DFT results

Within rev-vdW-DF2 with HSE06 band edges, the Pb_{C} defect in 4H-SiC (on the 2b site with 4 Si neighbours at a mean 1.88 Å, with the pure elements as reservoirs) (remark: not converged with the cell's size; not checked against measurements) is found to have a formation energy for EF in the middle of the band gap of 9.63 eV and a preferred defect charge q with the electron chemical potential at mid-gap of 0.00 e.